When the (11-20) face of HgCaI2 (space group #166) (19.7 Å slab) is calculated with HSE06, the average nearest-neighbor distance is 3.251 Å, the z_max − z_min of the slab's atomic positions is 18.45 Å and the separation of the closest pair of atoms is 2.972 Å.
We ran HSE06 on the (010) face of Al3Ga2As4Sb (space group #44) (6.1 Å slab) and found that its average nearest-neighbor distance is 2.473 Å, its z_max − z_min of the slab's atomic positions is 4.873 Å and its separation of the closest pair of atoms is 2.438 Å.
When the (110) face of AgCa5 (space group #123) (5.3 Å slab) is calculated with r²SCAN, the surface energy σ is 0.52 J m-2.
When Mn substituting for Ti (site 4 of 4) in Ti4Ru2NiAl9 (space group P4mm) (1 in 8) is calculated with r²SCAN+rVV10 (remark: doubtful: the cells may be in different spin or electronic states, so their differences needn't come from the stated change), the near-Fermi-level density of states (DOS, window half-width ≈ 0.4 eV) is 0.581 states/eV per atom, the spin polarization near the Fermi level is 2.40 % and the total magnetization of the cell is 6.072 μB.
We ran PBEsol on Al2Ir (space group #63) and found that its formation energy from the elements is -0.77 eV per atom.
We ran HSE06 on a neutral N vacancy defect (site 5 of 6) in AlGa3B4N8 (space group #8) (32-atom supercell, referenced to the pure elements) (remark: doubtful: it includes the strain energy of another functional's geometry) and found that its E_form is 2.27 eV.
When a (100) slab of AuNb2 (slab thickness of about 8 Å) is calculated with r²SCAN (remark: doubtful: the average over energy may be far from the value at the Fermi level itself, and can even change the other way), the near-Fermi-level density of states (DOS, window half-width ≈ 0.2 eV) is 0.690 states/eV per atom.
When a substitutional Cu impurity at the Mn site in Al2AgMn (space group #123) (1-in-8 replacement) is calculated with r²SCAN, the lattice parameter along the a axis is 2.827 Å, the c-axis length is 7.458 Å, the average bond length at the dopant site (12 nearest neighbors) is 2.687 Å and the volumetric strain based on volume per atom is -0.350 %.
When the (001) face of Zn3Y (space group #62) (5.0 Å slab) is calculated with LDA, the electron work function is 3.41 eV.
We ran PET-OMAD-S (machine-learned potential) on Pd2Au12AlIn (space group Cmmm) and found that its aggregate shear-wave velocity VS is 1.288 km/s and its Debye temperature (elastic) is 170.5 K.
When the (11-20) face of Zn2Cd2KAs3 (space group #166) (8.4 Å slab) is calculated with PBEsol, the VBM depth below vacuum is 4.15 eV.
When a (100) slab of Al8Mo2Nb (about 14 Å thick, orientation given in the ordered crystal's axes, with titanium in place of the outermost aluminum) is calculated with HISS, the near-Fermi-level density of states (DOS, window half-width ≈ 0.2 eV) is 0.211 states/eV per atom.
When a (010) slab of W4B3 (~8 Å thick, outermost W replaced by Cr) is calculated with r²SCAN, the near-Fermi-level density of states (DOS, window half-width ≈ 0.2 eV) is 0.540 states/eV per atom, the spin polarization near the Fermi level is 19.21 % and the largest local magnetic moment (spin contribution) is 2.968 μB.
We ran HSE03 on the (10-10) face of Sn2Ni2ScLa (space group #164) (7.6 Å slab) (remark: doubtful: it includes the strain energy of another functional's geometry) and found that its surface energy σ is 1.60 J m-2.
We ran HSE06 on nickel perrhenate (space group #164) and found that its largest local magnetic moment (spin contribution) is 1.749 μB.
We ran HSE06 on the (11-20) face of Al3GaN3As (space group #156) (6.5 Å slab) and found that its calculated minimum direct energy gap is 1.583 eV.
We ran r²SCAN on neutral La on the In site (8-fold site) in In3Zn8La3 (space group #12) (28-atom simulation cell) and found that its near-Fermi-level density of states (DOS, window half-width ≈ 0.4 eV) is 0.511 states/eV per atom.
When a neutral As vacancy defect (site 1 of 5) in Ga2In4As5Sb (space group #1) (24-atom simulation cell) is calculated with r²SCAN, the calculated gap between the highest occupied and lowest unoccupied levels is 0.000 eV.
When Cd5PbS6 (space group C2/m) is calculated with DD-RSH-CAM, the calculated energy band gap is 1.28 eV.
We ran HSE06 on the (100) face of Cu3TiHf (space group #129) (9.5 Å slab) and found that its electron work function is 3.80 eV.
We ran PBEsol on a substitutional Ga impurity at the Ge site in IrTiGe (space group #190) (1-in-12 replacement) and found that its energy of substitution is -0.05 eV.
When the (110) face of LaMg4Ca3 (space group #123) (13.8 Å slab) is calculated with r²SCAN+SOC (remark: doubtful), the near-Fermi-level density of states (DOS, window half-width ≈ 0.2 eV) is 1.006 states/eV per atom.
When Ga5NP4 (space group #82) is calculated with TASK, the orientationally averaged effective hole mass (harmonic average) is 0.314 mₑ.
We ran HSE06 on the (100) face of NpNaCO5 (space group #31) (4.9 Å slab) and found that its largest local magnetic moment (spin contribution) is 1.498 μB.